| formula | symmetry | theory | result |
|---|---|---|---|
| columbite manganese(II) niobate | - | r²SCAN+U | elastic constant (C11) 221 GPa; elastic constant (C12) 110 GPa; elastic constant (C13) 125 GPa; elastic constant (C22) 199 GPa; elastic constant (C23) 92.7 GPa; elastic constant (C33) 258 GPa |
| LaYPdAg | Amm2 | r²SCAN | interband ε2 (3 eV) 8.0; interband ε2 (5 eV) 5.1 |
| Cl₂Mg₃O₆Te₂ | C2/m | r²SCAN+SOC | valence spin splitting 0.00 meV; valence spin splitting coefficient α 0.00 eV Å; conduction spin splitting 0.00 meV; conduction spin splitting coefficient α 0.00 eV Å |
| Ce4FeO10 | P2/c | r²SCAN+U | hole mass (along b) 1.3 m_e; hole mass (along c) 9.4 m_e |